Relaxed structures from a DFT study of Rh on In's site in InP (F-43m)

They can include metastable forms and reference structures, such as a clean host or a free molecule. Learned potentials proposed many of the starting structures, and made any amorphous part.

A periodic cell (In127P128Rh, net moment 2 μB), relaxed in DD-r2SCAN (10.3% exact exchange):
256
Lattice="-11.784 11.784 11.784 11.784 -11.784 11.784 11.784 11.784 -11.784" pbc="T T T"
P 10.403 13.053 -10.404
In 11.79 8.932 -8.883
In 8.833 11.777 -8.834
P 7.361 7.37 -7.361
P 13.246 7.417 -7.4
P 7.362 13.255 -7.362
P 10.302 10.319 -7.349
In 5.89 5.89 -5.891
In 11.784 5.924 -5.915
In 8.833 8.838 -5.883
In 5.887 11.781 -5.887
In 8.837 14.724 -5.891
P 7.364 4.417 -4.418
P 13.252 4.438 -4.436
P 4.41 7.349 -4.41
P 10.31 7.368 -4.414
P 7.356 10.308 -4.41
P 4.414 13.261 -4.415
P 10.307 13.256 -4.409
In 2.939 5.865 -2.939
In 8.836 5.89 -2.945
In 14.728 5.894 -2.947
In 5.883 8.828 -2.941
In 11.783 8.84 -2.94
In 2.942 11.784 -2.942
In 8.83 11.785 -2.939
In 5.883 14.74 -2.942
In 2.935 17.708 -2.935
P 4.383 4.367 -1.463
P 10.313 4.419 -1.474
P 16.198 4.416 -1.473
P 1.468 7.346 -1.469
P 7.347 7.345 -1.468
P 13.258 7.365 -1.47
P 4.411 10.305 -1.47
P 10.303 10.308 -1.468
P 1.471 13.262 -1.471
P 7.354 13.262 -1.47
P 4.408 16.221 -1.472
P 1.464 19.198 -1.464
Rh -0.001 0 0
In 5.904 0 0
In 11.783 0 0
In 17.663 0 0
In 2.9 2.852 -0.006
In 8.843 2.943 0.001
In 14.723 2.943 0
In 20.667 2.852 0.007
In -0.001 5.859 0
In 5.868 5.86 -0.001
In 11.783 5.892 0
In 17.699 5.86 0.001
In 2.939 8.826 0
In 8.825 8.828 -0.001
In -0.001 11.784 0
In 5.882 11.784 0
In 2.939 14.742 0
In 8.825 14.739 0.002
In -0.001 17.708 0
P 1.379 -1.27 1.38
P 7.374 -1.472 1.477
P 13.251 -1.476 1.481
P 19.132 -1.465 1.481
P 4.434 1.465 1.481
P 10.315 1.475 1.481
P 16.193 1.472 1.477
P 1.464 4.37 1.465
P 7.369 4.416 1.474
P 13.254 4.419 1.475
P 19.183 4.367 1.463
P -1.47 7.346 1.469
P 4.408 7.346 1.473
P 16.219 7.345 1.469
P 10.309 7.365 1.471
P 1.471 10.306 1.472
P 7.354 10.306 1.47
P -1.472 13.262 1.472
P 4.411 13.262 1.47
P 10.303 13.259 1.468
P 1.468 16.222 1.469
P -1.465 19.198 1.465
In 5.892 -2.941 2.946
In -0.007 2.852 2.901
In 17.675 2.94 2.946
In -2.94 5.865 2.939
In 2.935 5.859 2.936
In 8.838 5.894 2.948
In 14.731 5.89 2.945
In -0.001 8.826 2.94
In 5.883 8.828 2.942
In 11.784 8.84 2.94
In -2.943 11.784 2.943
In 2.942 11.784 2.943
In 8.83 11.783 2.94
In 0 14.742 2.94
In 5.882 14.739 2.941
In -2.936 17.708 2.936
In 2.939 17.702 2.939
In 11.785 -2.956 2.959
In 17.667 -2.946 2.951
In 2.949 0.006 2.95
In 8.844 -0.001 2.954
In 14.723 0.001 2.954
In 5.9 2.946 2.951
In 11.782 2.955 2.959
P 7.364 -4.418 4.419
P 13.252 -4.439 4.436
P 4.421 -1.471 4.422
P 10.313 -1.478 4.43
P 16.194 -1.476 4.428
P 1.48 1.465 4.435
P 7.373 1.476 4.428
P 13.253 1.478 4.43
P -1.464 4.367 4.384
P 4.422 4.414 4.423
P 10.315 4.438 4.436
P 16.203 4.417 4.419
P -4.411 7.349 4.411
P 1.472 7.346 4.409
P 7.365 7.366 4.42
P 13.257 7.368 4.415
P -1.471 10.305 4.412
P 4.414 10.307 4.415
P 10.307 10.312 4.41
P -4.416 13.261 4.415
P 1.47 13.262 4.412
P 7.356 13.26 4.411
P -1.473 16.221 4.409
P 4.41 16.219 4.411
In 5.89 -5.891 5.891
In 8.841 -2.956 5.9
In 14.724 -2.956 5.901
In 2.945 -2.941 5.893
In -0.001 0 5.904
In 5.896 0.002 5.897
In 11.783 0 5.902
In 2.95 2.946 5.901
In 8.842 2.955 5.901
In 14.726 2.956 5.9
In -5.892 5.89 5.891
In -0.001 5.86 5.869
In 5.892 5.893 5.893
In 11.783 5.924 5.916
In -2.942 8.828 5.883
In 2.942 8.828 5.884
In 8.837 8.843 5.891
In -5.888 11.781 5.888
In -0.001 11.784 5.883
In 5.887 11.786 5.888
In -2.943 14.74 5.884
In 2.94 14.739 5.883
In 8.833 14.73 5.884
P -1.469 7.345 7.348
P 10.302 13.249 7.349
P 4.418 -4.418 7.365
P 10.311 -4.438 7.375
P 1.476 -1.472 7.375
P 7.368 -1.477 7.369
P 13.254 -1.479 7.373
P 4.427 1.476 7.374
P 10.313 1.478 7.373
P -4.419 4.417 7.365
P 1.473 4.416 7.37
P 7.373 4.435 7.374
P 13.256 4.437 7.375
P -7.362 7.37 7.362
P 4.419 7.366 7.366
P 10.32 7.417 7.4
P -4.411 10.308 7.357
P 1.469 10.306 7.355
P 7.362 10.313 7.363
P -7.363 13.255 7.363
P -1.471 13.262 7.355
P 4.41 13.26 7.357
P 7.361 16.198 7.362
In 8.848 -5.925 8.849
In 5.899 -2.956 8.842
In 11.784 -2.958 8.844
In 2.953 -0.001 8.845
In 8.841 0 8.842
In 0 2.943 8.844
In 5.9 2.955 8.843
In 11.783 2.958 8.844
In -2.946 5.89 8.837
In 2.947 5.894 8.839
In 8.844 5.918 8.845
In -5.884 8.838 8.834
In -0.002 8.828 8.825
In 5.89 8.843 8.838
In -8.835 11.777 8.834
In -2.94 11.785 8.831
In 2.939 11.783 8.831
In 8.833 11.79 8.834
In -5.892 14.724 8.838
In 0.001 14.739 8.825
In 5.883 14.73 8.834
In 11.777 8.932 8.884
P 10.319 -7.414 10.32
P 7.374 -4.438 10.312
P 4.429 -1.478 10.314
P 10.312 -1.478 10.313
P 1.48 1.475 10.316
P 7.372 1.478 10.314
P -1.475 4.419 10.314
P 4.435 4.438 10.316
P 10.315 4.438 10.315
P -4.415 7.368 10.311
P 1.47 7.365 10.31
P 7.399 7.417 10.321
P -7.35 10.319 10.303
P -1.469 10.308 10.304
P 4.409 10.312 10.308
P 7.348 13.249 10.303
P -4.41 13.256 10.308
P 1.467 13.259 10.304
P 10.403 10.514 10.404
P -10.405 13.053 10.404
In 2.958 -2.956 11.786
In 8.843 -2.958 11.784
In -0.001 0 11.784
In 5.901 0 11.784
In 2.958 2.955 11.783
In 8.843 2.958 11.784
In -5.916 5.924 11.785
In -0.001 5.892 11.784
In 5.915 5.924 11.783
In -2.941 8.84 11.784
In 2.939 8.84 11.785
In -8.884 8.932 11.791
In 8.883 8.932 11.778
P -7.401 7.417 13.247
P 1.48 -1.476 13.252
P 7.372 -1.479 13.254
P 4.429 1.478 13.254
P -4.437 4.438 13.253
P 1.474 4.419 13.255
P 7.374 4.437 13.257
P -1.471 7.365 13.259
P 4.414 7.368 13.258
In 5.9 -2.956 14.725
In 2.953 0.001 14.724
In -0.001 2.943 14.724
In 5.899 2.956 14.726
In -2.948 5.894 14.729
In 2.944 5.89 14.732
P 4.427 -1.476 16.195
P 1.476 1.472 16.194
P -1.474 4.416 16.199
P 4.418 4.417 16.204
In 2.95 -2.946 17.668
In -0.001 0 17.664
In 2.945 2.94 17.675
In 0 5.86 17.7
P 1.48 -1.465 19.133
P 1.462 4.367 19.184
In 0.006 2.852 20.668

A periodic cell (In127P128Rh, charge -1, net moment 3 μB), relaxed in DD-r2SCAN (10.3% exact exchange):
256
Lattice="-11.784 11.784 11.784 11.784 -11.784 11.784 11.784 11.784 -11.784" pbc="T T T"
In 11.809 8.888 -8.888
In 8.888 11.81 -8.888
P 7.366 7.366 -7.366
P 13.249 7.383 -7.383
P 10.313 10.313 -7.378
P 7.382 13.25 -7.383
In 5.893 5.894 -5.893
In 11.786 5.905 -5.904
In 8.846 8.846 -5.905
In 5.904 11.787 -5.904
P 7.361 4.417 -4.417
P 13.255 4.425 -4.424
P 4.417 7.362 -4.417
P 10.309 7.367 -4.422
P 7.367 10.31 -4.422
P 4.424 13.256 -4.424
In 5.881 2.945 -2.945
In 11.785 2.949 -2.949
In 17.689 2.938 -2.937
In 2.944 5.882 -2.945
In 8.837 5.893 -2.949
In 14.732 5.891 -2.947
In 5.893 8.837 -2.949
In 11.785 8.839 -2.95
In 2.949 11.785 -2.949
In 8.839 11.785 -2.95
In 5.89 14.733 -2.947
In 2.937 17.689 -2.937
P 7.36 1.472 -1.472
P 13.257 1.474 -1.474
P 19.162 1.471 -1.47
P 4.401 4.401 -1.466
P 10.31 4.419 -1.473
P 16.206 4.417 -1.474
P 1.471 7.361 -1.472
P 7.359 7.359 -1.471
P 13.257 7.365 -1.474
P 4.419 10.31 -1.473
P 10.309 10.31 -1.473
P 1.474 13.257 -1.474
P 7.364 13.258 -1.474
P 4.416 16.206 -1.474
P 1.47 19.163 -1.47
P 1.363 1.364 -1.363
Rh -0.001 0 0
In 5.875 0 0
In 11.784 0 0
In 17.692 0 0
In 2.895 2.896 -0.026
In 8.833 2.945 -0.001
In 14.734 2.945 0.002
In -0.001 5.876 0
In 5.879 5.879 -0.002
In 11.783 5.892 0
In 2.944 8.834 -0.001
In 8.834 8.835 -0.001
In -0.001 11.784 0
In 5.891 11.784 0
In 2.944 14.734 0.002
In -0.001 17.692 0
P 1.363 -1.364 1.364
P -1.364 1.364 1.364
P 7.36 -1.472 1.472
P 13.257 -1.474 1.475
P 19.162 -1.471 1.471
P 4.405 1.471 1.471
P 10.31 1.474 1.475
P 16.207 1.472 1.472
P 1.47 4.405 1.471
P 7.361 4.417 1.475
P 13.257 4.419 1.474
P -1.473 7.361 1.472
P 4.416 7.362 1.475
P 10.31 7.365 1.474
P 1.474 10.311 1.475
P 7.364 10.311 1.474
P -1.475 13.257 1.475
P 4.419 13.258 1.474
P 1.471 16.207 1.472
P -1.471 19.163 1.471
In 5.881 -2.945 2.945
In 11.785 -2.949 2.949
In 17.689 -2.938 2.938
In 2.895 -0.026 2.896
In 8.833 -0.001 2.945
In 14.734 0.001 2.945
In -0.026 2.896 2.896
In 5.878 2.938 2.938
In 11.782 2.949 2.95
In 17.686 2.945 2.945
In -2.945 5.882 2.945
In 2.937 5.879 2.938
In 8.834 5.891 2.947
In 14.73 5.893 2.949
In -0.002 8.834 2.945
In 5.89 8.835 2.947
In -2.95 11.785 2.95
In 2.949 11.783 2.95
In 0.001 14.734 2.945
In 5.893 14.731 2.949
In -2.938 17.689 2.938
In 2.944 17.686 2.945
In 11.782 8.839 2.951
In 8.839 11.783 2.951
P 7.361 -4.417 4.418
P 13.255 -4.425 4.425
P 4.401 -1.466 4.401
P 10.31 -1.473 4.42
P 16.206 -1.474 4.417
P 1.47 1.471 4.406
P 7.361 1.474 4.417
P 13.257 1.474 4.42
P -1.466 4.401 4.401
P 4.417 4.418 4.418
P 10.312 4.425 4.425
P 16.206 4.417 4.418
P -4.418 7.362 4.418
P 1.474 7.362 4.417
P 7.366 7.367 4.423
P 13.258 7.367 4.423
P -1.474 10.31 4.42
P 4.424 10.313 4.425
P 10.311 10.312 4.424
P -4.425 13.256 4.425
P 1.473 13.258 4.42
P 7.367 13.258 4.423
P -1.475 16.206 4.417
P 4.417 16.206 4.418
In 5.893 -5.894 5.894
In 11.786 -5.905 5.905
In 2.944 -2.945 5.882
In 8.837 -2.949 5.894
In 14.732 -2.947 5.891
In -0.001 0 5.876
In 5.879 -0.003 5.879
In 11.783 0 5.892
In -2.945 2.945 5.882
In 2.937 2.938 5.879
In 8.834 2.947 5.891
In 14.73 2.949 5.894
In -5.894 5.894 5.894
In -0.003 5.879 5.88
In 5.89 5.89 5.891
In 11.781 5.905 5.905
In -2.95 8.837 5.894
In 2.946 8.835 5.891
In 8.839 8.839 5.903
In -5.905 11.787 5.905
In -0.001 11.784 5.892
In 5.904 11.781 5.905
In -2.947 14.733 5.891
In 2.948 14.731 5.894
P 7.366 -7.366 7.367
P 13.249 -7.383 7.383
P 4.417 -4.417 7.362
P 10.309 -4.422 7.367
P 1.471 -1.472 7.361
P 7.359 -1.471 7.36
P 13.257 -1.474 7.365
P -1.473 1.472 7.361
P 4.416 1.474 7.362
P 10.31 1.474 7.365
P -4.418 4.417 7.362
P 1.474 4.417 7.362
P 7.366 4.422 7.367
P 13.258 4.422 7.368
P -7.367 7.366 7.367
P -1.472 7.359 7.36
P 4.422 7.367 7.367
P 10.318 7.383 7.383
P -4.423 10.31 7.368
P 1.473 10.311 7.365
P 7.382 10.318 7.383
P -7.383 13.25 7.383
P -1.474 13.258 7.365
P 4.422 13.258 7.368
In 8.846 -5.905 8.847
In 11.785 -2.95 8.84
In 5.893 -2.949 8.837
In 2.944 -0.001 8.834
In 8.834 -0.001 8.835
In -0.002 2.945 8.834
In 5.89 2.947 8.835
In 11.782 2.95 8.84
In -2.95 5.893 8.837
In 2.946 5.891 8.835
In 8.839 5.902 8.839
In -5.906 8.846 8.847
In -0.002 8.835 8.835
In 5.902 8.839 8.839
In -2.951 11.785 8.84
In 2.95 11.783 8.84
In 11.809 -8.888 8.889
In 11.758 8.888 8.888
In -8.889 11.81 8.888
In 8.887 11.758 8.888
P 10.313 -7.379 10.314
P 7.367 -4.422 10.31
P 4.419 -1.473 10.31
P 10.309 -1.473 10.31
P 1.474 1.474 10.311
P 7.364 1.474 10.311
P -1.474 4.419 10.31
P 4.424 4.425 10.313
P 10.311 4.423 10.312
P -4.423 7.367 10.31
P 1.473 7.365 10.311
P 7.382 7.383 10.318
P -7.379 10.313 10.314
P -1.474 10.31 10.31
P 4.423 10.312 10.312
P 10.42 10.42 10.421
In 8.888 -8.888 11.81
In 5.904 -5.905 11.787
In 8.839 -2.95 11.786
In 2.949 -2.949 11.785
In -0.001 0 11.784
In 5.891 0 11.784
In -2.95 2.949 11.785
In 2.949 2.949 11.783
In 8.839 2.95 11.783
In -5.905 5.905 11.787
In -0.001 5.892 11.784
In 5.904 5.905 11.782
In -2.951 8.839 11.786
In 2.95 8.839 11.783
In -8.889 8.888 11.81
In 8.888 8.888 11.758
P 7.382 -7.383 13.25
P 4.424 -4.425 13.256
P 1.474 -1.474 13.258
P 7.364 -1.474 13.258
P -1.475 1.474 13.258
P 4.419 1.474 13.258
P -4.425 4.425 13.256
P 1.473 4.419 13.258
P 7.367 4.422 13.259
P -7.383 7.383 13.25
P -1.474 7.365 13.258
P 4.422 7.367 13.259
In 5.89 -2.947 14.733
In 2.944 0.001 14.735
In 0.001 2.945 14.735
In 5.893 2.949 14.731
In -2.947 5.891 14.733
In 2.948 5.893 14.731
P 4.416 -1.474 16.207
P 1.471 1.472 16.208
P -1.475 4.417 16.207
P 4.417 4.417 16.207
In 2.937 -2.938 17.69
In -0.001 0 17.692
In -2.938 2.938 17.69
In 2.944 2.945 17.687
P 1.47 -1.471 19.163
P -1.471 1.471 19.163

A periodic cell (In127P128Rh, charge +1, net moment 1 μB), relaxed in r2SCAN:
256
Lattice="-11.8135 11.8135 11.8135 11.8135 -11.8135 11.8135 11.8135 11.8135 -11.8135" pbc="T T T"
P 13.283 10.331 -10.328
In 8.925 11.858 -8.831
P 10.343 10.322 -7.372
P 7.392 13.292 -7.385
In 17.717 5.907 -5.909
In 8.853 8.848 -5.897
In 14.763 8.854 -5.906
In 5.911 11.81 -5.903
In 11.803 11.795 -5.888
P 7.366 4.427 -4.415
P 13.292 4.426 -4.424
P 4.429 7.383 -4.431
P 10.334 7.376 -4.424
P 7.383 10.333 -4.426
P 13.294 10.33 -4.423
P 4.435 13.293 -4.435
P 10.343 13.279 -4.416
In 14.769 5.904 -2.951
In 2.955 11.816 -2.955
In 5.934 14.764 -2.978
In 2.959 17.719 -2.96
In 5.883 2.95 -2.934
In 11.811 2.952 -2.949
In 17.747 2.956 -2.929
In 8.853 5.901 -2.947
In 5.902 8.857 -2.95
In 11.807 8.853 -2.946
In 8.853 11.804 -2.941
P 7.372 1.475 -1.471
P 13.29 1.475 -1.475
P 10.333 4.428 -1.473
P 16.249 4.427 -1.472
P 7.374 7.378 -1.471
P 13.292 7.38 -1.473
P 4.429 10.338 -1.476
P 10.334 10.331 -1.469
P 7.385 13.291 -1.473
P 4.448 16.241 -1.496
P 1.477 19.195 -1.478
P 19.247 1.49 -1.433
P 4.39 4.428 -1.446
In 0.028 0.047 0.047
In 5.889 0.004 0.005
In 17.738 0.01 0.01
In 2.895 2.955 0.035
In 8.856 2.951 0.002
In 14.766 2.952 0.002
In 5.896 5.902 0.005
In 11.811 5.905 0.002
In 2.949 8.866 0
In 8.853 8.854 0.006
In 5.904 11.813 0.002
In 11.812 11.809 0.008
In 2.963 14.768 -0.012
In 2.955 20.67 -0.004
P 7.372 -1.471 1.475
P 13.29 -1.475 1.475
P 19.248 -1.433 1.49
P 4.399 1.487 1.487
P 10.336 1.472 1.472
P 16.247 1.478 1.478
P 7.377 4.428 1.479
P 13.29 4.429 1.478
P 4.39 7.353 1.479
P 10.333 7.38 1.479
P 1.477 10.346 1.475
P 7.366 10.322 1.48
P 13.292 10.331 1.481
P 4.43 13.293 1.475
P 10.333 13.285 1.482
P 1.48 16.239 1.47
P -1.476 19.19 1.476
P 4.427 19.195 1.475
P 1.282 4.346 1.561
P -1.302 1.654 1.654
In -2.888 5.863 2.925
In -0.003 8.876 2.948
In 5.883 -2.935 2.95
In 11.812 -2.949 2.952
In 17.747 -2.929 2.956
In 2.895 0.034 2.955
In 8.856 0.002 2.951
In 14.766 0.002 2.952
Rh 0.067 2.953 2.954
In 5.899 2.953 2.954
In 11.81 2.953 2.954
In 17.722 2.953 2.954
In 2.895 5.872 2.952
In 8.856 5.904 2.956
In 14.766 5.905 2.955
In 5.883 8.841 2.957
In 11.812 8.856 2.955
In -2.953 11.82 2.954
In 2.952 11.82 2.955
In 8.85 11.803 2.954
In 0.001 14.767 2.954
In 5.906 14.767 2.954
In -2.953 17.713 2.953
In 2.952 17.713 2.952
In -0.003 20.658 2.959
P 1.282 1.561 4.346
P -1.302 4.253 4.253
P 7.366 -4.415 4.427
P 13.292 -4.424 4.426
P 10.333 -1.473 4.428
P 16.249 -1.472 4.428
P 4.39 -1.447 4.429
P 7.377 1.479 4.428
P 13.29 1.478 4.429
P 4.399 4.42 4.42
P 10.336 4.434 4.435
P 16.247 4.429 4.429
P -4.379 7.34 4.417
P 1.47 7.39 4.422
P 7.372 7.378 4.432
P 13.29 7.382 4.432
P -1.476 10.344 4.431
P 4.427 10.338 4.432
P 10.332 10.331 4.429
P -4.432 13.292 4.433
P 1.48 13.295 4.438
P 7.381 13.288 4.429
P -1.481 16.239 4.435
P 4.43 16.241 4.432
P -4.429 19.194 4.429
P 1.477 19.188 4.433
In 17.717 -5.909 5.907
In 14.769 -2.951 5.904
In 8.853 -2.947 5.901
In 5.896 0.005 5.902
In 11.811 0.002 5.905
In -2.888 2.925 5.863
In 2.895 2.952 5.873
In 8.856 2.956 5.905
In 14.766 2.955 5.905
In -5.889 5.897 5.897
In 0.028 5.86 5.86
In 5.889 5.902 5.902
In 11.811 5.915 5.916
In -2.945 8.853 5.899
In 2.955 8.864 5.911
In 8.855 8.859 5.91
In -5.904 11.808 5.906
In -0.001 11.82 5.911
In 5.91 11.815 5.912
In 11.813 11.809 5.9
In -2.963 14.767 5.917
In 2.963 14.766 5.919
In -0.001 17.713 5.911
P -4.379 4.417 7.34
P -1.466 7.34 7.34
P 4.429 -4.431 7.383
P 10.334 -4.424 7.376
P 7.374 -1.471 7.378
P 13.292 -1.473 7.38
P 4.39 1.478 7.353
P 10.333 1.479 7.38
P 1.47 4.422 7.39
P 7.372 4.432 7.378
P 13.29 4.432 7.382
P -7.37 7.375 7.375
P 4.427 7.385 7.385
P 10.336 7.399 7.4
P -4.425 10.327 7.378
P 1.477 10.338 7.385
P 7.389 10.342 7.393
P -1.482 13.291 7.39
P 4.448 13.292 7.403
In 8.853 -5.897 8.848
In 5.883 2.957 8.842
In 0.003 8.838 8.839
In 14.762 -5.906 8.855
In 5.902 -2.95 8.857
In 11.807 -2.947 8.854
In 2.949 -0.001 8.866
In 8.853 0.006 8.854
In -0.003 2.948 8.876
In 11.811 2.954 8.856
In -2.945 5.898 8.853
In 2.955 5.911 8.864
In 8.855 5.91 8.859
In -5.904 8.856 8.857
In 5.91 8.864 8.864
In 11.817 8.882 8.882
In -2.959 11.811 8.861
In 2.959 11.815 8.867
In 8.869 11.822 8.868
P 13.283 -10.328 10.331
P 10.343 -7.372 10.323
P 7.383 -4.426 10.333
P 13.294 -4.423 10.33
P 4.429 -1.476 10.338
P 10.334 -1.469 10.331
P 1.477 1.474 10.346
P 7.366 1.48 10.322
P 13.292 1.481 10.331
P -1.476 4.431 10.344
P 4.427 4.432 10.339
P 10.332 4.429 10.331
P -4.425 7.378 10.328
P 1.477 7.385 10.339
P 7.389 7.393 10.342
P -7.386 10.335 10.335
P -1.477 10.321 10.321
P 4.444 10.345 10.345
P 10.347 10.38 10.38
In 5.91 -5.903 11.81
In 11.803 -5.888 11.795
In 2.955 -2.956 11.816
In 8.853 -2.941 11.804
In 5.904 0.002 11.813
In 11.812 0.008 11.809
In -2.953 2.954 11.821
In 2.952 2.955 11.82
In 8.851 2.953 11.804
In -5.904 5.906 11.809
In -0.001 5.911 11.82
In 5.91 5.912 11.815
In 11.813 5.9 11.809
In -2.959 8.861 11.811
In 2.959 8.866 11.815
In 8.869 8.867 11.822
In -0.002 11.805 11.805
In 8.925 -8.831 11.858
P 7.392 -7.385 13.292
P 4.435 -4.435 13.293
P 10.343 -4.416 13.279
P 7.385 -1.473 13.292
P 4.43 1.475 13.293
P 10.333 1.482 13.285
P -4.432 4.433 13.292
P 1.48 4.437 13.295
P 7.381 4.428 13.288
P -1.482 7.389 13.291
P 4.448 7.402 13.293
In 5.934 -2.978 14.764
In 2.963 -0.012 14.768
In 0.001 2.953 14.767
In 5.906 2.953 14.767
In -2.963 5.917 14.767
In 2.963 5.919 14.766
P 4.448 -1.496 16.242
P 1.48 1.469 16.239
P -1.481 4.435 16.239
P 4.43 4.432 16.241
In 2.959 -2.96 17.719
In -2.953 2.953 17.714
In 2.952 2.952 17.714
In -0.001 5.911 17.713
P 1.477 -1.478 19.196
P -1.476 1.475 19.19
P 4.427 1.475 19.196
P -4.429 4.429 19.194
P 1.477 4.432 19.188
In 2.955 -0.004 20.67
In -0.003 2.959 20.658
